We ran HSE06 on a neutral O vacancy (4-fold site) in RuAgO3 in Pmmm (30-atom cell) (remark: doubtful: the average over energy may be far from the value at the Fermi level itself, and can even change the other way) and found that its N(E) within ~0.4 eV of E_F is 0.326 states/eV per atom.
We ran PET-OMat-S (machine-learned potential) on P substituting for N (6-fold site) in Ba2VN3 in Cmcm (1 in 18) and found that its ΔE_sub is 1.13 eV.